| formula | symmetry | case | theory | remark | result |
|---|---|---|---|---|---|
| LiLuPtSn | F-43m | - | HISS+SOC | - | calculated band gap 1.13 eV |
| Y2IrAgC | P4/mmm | - | MS0 | - | formation energy from the elements -0.55 eV/atom |
| TaPt2Cu | Pmmm | - | PBEsol | without LO-TO splitting | highest optical phonon frequency at Γ 194 cm⁻¹ |
| TiSSe | P3m1 | - | rVV10 | - | lowest zone-center optical phonon frequency (negative if imaginary) 25.53 cm⁻¹ |
| In2AlAs2N | Imm2 | - | PBEsol | without LO-TO splitting | highest optical phonon frequency at Γ 416 cm⁻¹ |
| LaAuOS | Cmme | - | WC | - | lowest zone-center optical phonon frequency (negative if imaginary) 29.79 cm⁻¹ |
| LiFeBr4 | Cmmm | - | r2SCAN | doubtful: it relaxed to a cell whose proportions differ from the given one's by over 8% | electron effective mass m* 3.53 m_e |
| BaAgN2 | P4/mmm | - | WC | - | θD^el 262.5 K |
| Ga4P3As | P3m1 | ε_biax = +1% in the (11-20) plane, all other strains zero | PET-MAD-S 1.6 (machine-learned potential) | - | elastic strain energy 2.391 meV per atom; avg. in-plane stress (+ = tension) 1.795 GPa |
| Nb2MoO8 | P1 | +1.6% equibiaxial strain in (001) | r2SCAN | - | static dielectric constant ε0 19.3 |
| Sr2BiH2 | I4/mmm | - | BEEF-vdW | - | density of electronic states g(E) within roughly 0.4 eV on either side of the Fermi level 0.169 states/eV per atom |
| MgZn4Se3Te2 | Cm | - | r2SCAN | - | formation energy from the elements -0.83 eV/atom |
| NiAgAl2 | R3m | - | PBEsol | - | θD^el 360.8 K |
| Ag7Cu | Fm-3m | - | PBEsol | - | ν (Hill average) 0.348; speed of sound (longitudinal, polycrystalline) 4.101 km/s; transverse wave speed cT in a polycrystalline solid 1.980 km/s; θD^el 262.6 K |
| Ag3SF | R3 | - | r2SCAN+D3(BJ) | doubtful: it includes the strain energy of another functional's geometry | formation energy from the elements -0.52 eV/atom |
| Mg3Y2Lu | P4/mmm | - | r2SCAN | - | bulk modulus 45 GPa |
| Cs2MoF5 | P4/mmm | +0.75% biaxial strain in the (001) plane | r2SCANh | not the ground state | maximum spin magnetic moment on a single atom 2.576 Bohr magnetons |
| Ti2MoRu | P4/mmm | - | PBEsol | - | bulk modulus 209 GPa |
| HfIrRhNi | Pmmm | - | LDA | - | formation energy from the elements -0.71 eV/atom |
| MgCdPbZnSe4 | I-4 | - | r2SCAN | - | lowest zone-center optical phonon frequency (negative if imaginary) 42.77 cm⁻¹; average ε∞ 6.284; n_avg (long-wavelength limit, mean over directions) 2.507; birefringence Δn (ne − no) -0.140 |
| HfNbPd | P4/nmm | - | HSE06 | - | calculated band gap 0.00 eV |
| BiSb3 | R-3m | - | optB86b-vdW | - | volume 32.5 Å3/atom |
| Ta3WCo2 | Fmm2 | - | EAM (force field) | - | Voigt–Reuss–Hill shear modulus 69.84 GPa; Hill Young's modulus EH 187.3 GPa; ν (Hill average) 0.341; speed of sound (longitudinal, polycrystalline) 4.354 km/s; transverse wave speed cT in a polycrystalline solid 2.138 km/s; θD^el 288.0 K |
| PtNiSi | P4/nmm | - | mBEEF | - | density of electronic states g(E) within roughly 0.4 eV on either side of the Fermi level 0.160 states/eV per atom |
| In4PSb3 | R3m | - | PBEsol | - | θD^el 206.8 K |
| Mn2RhB2 | Cmmm | - | r2SCAN | without LO-TO splitting | highest optical phonon frequency at Γ 788 cm⁻¹ |
| Zr8Pt2AgAu | I4/mmm | -1.6% biaxial strain in the (100) plane | r2SCAN | - | lowest zone-center optical phonon frequency (negative if imaginary) 37.62 cm⁻¹ |
| Ba2CrO4 | I4/mmm | at the lattice parameters of Ba2MoO4 | PBEsol | - | lowest zone-center optical phonon frequency (negative if imaginary) -76.71 cm⁻¹ |
| AlBN2 | P3m1 | -1% equibiaxial strain in (0001) | HSEsol | - | calculated lowest direct bandgap 6.671 eV |
| Ti2FeAl3 | R-3m | - | r2SCAN | - | net magnetization 0.26 Bohr magnetons per atom |
| ScNi2Si2 | I4/mmm | - | PBEsol | - | formation energy from the elements -0.86 eV/atom |
| BaOBr | C2/m | - | rVV10 | - | bulk modulus 30 GPa |